DFT results

crystal & space group & system & method & remark & DOS near EF (about ±0.2 eV) [states/eV per atom] \\
\hline
PdAgLi₂(110) slab & Fm3̄m, #225 & 8.4 Å film & DFT-PBE & doubtful & 0.211 \\